Formula; Space group; Case; Method; Result
TaZn2Al; P4/mmm, tetragonal; -; r²SCAN; energy of formation -0.21 eV per atom
Be4As2Te; I-4m2, tetragonal; temperature: 300; r²SCAN; "lattice thermal conductivity in its best direction at 300 K by the Boltzmann equation in r2SCAN 22.28 W/(m K); mean lattice thermal conductivity with one isotope of each element at 300 K by the Boltzmann equation in r2SCAN 19.16 W/(m K); share of the heat-carrying phonons' scattering that is by four-phonon collisions at 300 K by the Boltzmann equation in r2SCAN 14.5 %; free path beyond which half of the heat is carried at 300 K by the Boltzmann equation in r2SCAN 51.4 nm; lattice thermal conductivity along a at 300 K by the Boltzmann equation in r2SCAN 22.28 W/(m K); lattice thermal conductivity along b at 300 K by the Boltzmann equation in r2SCAN 22.28 W/(m K)"
HfNb5; P-3m1, trigonal; -; r2SCAN+rVV10; calculated band gap 0.00 eV
HfZrAl5Si; Pmma; (100) surface; r²SCAN; work function 4.08 eV
W2N3; P-62m; -; r²SCAN; "density 12.16 g/cm³; cohesive energy 6.49 eV/atom; states at Fermi level 0.117 per eV per atom"
lithiowodginite (LiTa3O8); -; -; r²SCAN; bulk modulus 120 GPa
dimanganese silicate (Mn2SiO4); Fd-3m, cubic; -; r2SCAN+U; calculated least direct gap 2.56 eV
Na3AgCu4O8; P2/m, monoclinic; -; r2SCAN+U; bulk modulus 80 GPa